Calculated properties

low-density non-crystalline InGaZnO4 (mass density 4.75 g/cm³), O atom (bonded to 2 Ga and 1 Zn at 1.83 to 1.99 Å), no defects, quench #3; LAK on r2SCAN geometries (remark: such values missed their lab check; a learned potential made the glass); quadrupole coupling C_Q of ¹⁷O: 4.97 MHz
ordered Sc0.125Al0.875N (space group #8), P interstitial (P_i), alloy with an ordered atomic arrangement; r2SCAN with HSE06 band edges (remark: a lower state may be missing; the guest may have taken a host atom's site; an unsure finite-size correction; the host's gap may be too narrow); transition level above valence band (+5/+3): 1.31 eV; transition level below conduction band (+5/+3): 4.03 eV